Computed values

1. Li2TaSbO6 (R3): DFT (r2SCAN) E_form -2.4 eV/atom
2. AlInAu2Te4 (I222), (010)-oriented surface: DFT (r2SCAN) ionization potential (IP) 5.6 eV